Crystal  Space group  System  Method  Remark  Minimum Xe ion energy to give the threshold recoil (for any lasting damage) [eV]  Minimum electron energy to give the threshold recoil (for any lasting damage) [keV]
aluminum arsenide  F4̄3m, No. 216  aluminum recoil atom, bonded to 4 As, 144-atom cell at 0 K, kicked along [0.34 0.92 -1], 49° from pointing at a bonded neighbour, on a line that passes 1.0 Å from the Al atom 3.9 Å ahead  r²SCAN molecular dynamics  not checked against measurements; from the kinematics of one head-on collision with a free atom  16.8  106
gallium antimonide  F4̄3m, No. 216  gallium recoil atom, bonded to 4 Sb, 144-atom cell at 0 K, kicked about 3° off [100], 53° from pointing at a bonded neighbour, on a line that passes 2.0 Å from the Sb atom 4.7 Å ahead  r²SCAN molecular dynamics  not checked against measurements; from the kinematics of one head-on collision with a free atom  13.8  306